Simulation summary

With r2SCAN meta-GGA, we obtain for an In atom (bonded to 6 O; 2.88 Å from the defect) at interstitial H (charge -1; as a hydroxyl; nearest metals In at 2.4 Å, In at 2.5 Å, In at 2.6 Å, Ga at 2.9 Å and In at 2.9 Å) in amorphous In-Ga-O with In:Ga = 3:1 (remark: not checked against measurements; a learned potential made the glass; it may ionize in a larger cell; metals trap two of the electrons, and in HSE06 such forms are almost never as stable as charge +1; without the cell's charged background, about 0.2 eV higher per unit of positive charge; with the core hole its sign may differ) an initial-state In 1s binding-energy shift (relative to its element's mean in the defect-free film) of -0.25 eV and an initial-state In 1s binding-energy shift (relative to the same atom without the defect) of 0.02 eV. Calculations on an In atom (bonded to 5 O; to 6 O without the defect; 2.45 Å from the defect) at an O vacancy (charge +2; the missing O was bonded to 4 In; nearest metals In at 2.1 Å, In at 2.2 Å, In at 2.4 Å, In at 2.8 Å and In at 3.6 Å) in amorphous In-Zn-O with In:Zn = 5:1 with r2SCAN meta-GGA (remark: not checked against measurements; a learned potential made the glass; without the cell's charged background, about 0.2 eV higher per unit of positive charge; with the core hole its sign may differ) yield an initial-state In 1s binding-energy shift (relative to its element's mean in the defect-free film) of -0.20 eV and an initial-state In 1s binding-energy shift (relative to the same atom without the defect) of -0.12 eV.